DFT results

We ran rev-vdW-DF2 on WMoSTe3 (Pmc21) and found that its computed bandgap is 0.62 eV.
When Li2O4TaZn (P-6m2, hexagonal) is calculated with PET-OMat-S (machine-learned potential), the G_Hill is 53.81 GPa, the VRH Young's modulus is 140.3 GPa, the second-order elastic constant C11 is 210.8 GPa, the second-order elastic constant C12 is 135.6 GPa, the second-order elastic constant C13 is 58.61 GPa and the second-order elastic constant C33 is 174.3 GPa.
We ran optB88-vdW on AlBNP (P-6m2, hexagonal) and found that its volume per atom is 15.0 Å³/atom.
We ran r2SCAN meta-GGA on In2O (Pn-3m, cubic) and found that its N(E) within ~0.2 eV of EF is 0.411 states/eV per atom, its second-order elastic constant C11 is 87.18 GPa, its second-order elastic constant C12 is 49.33 GPa and its second-order elastic constant C44 is -6.66 GPa.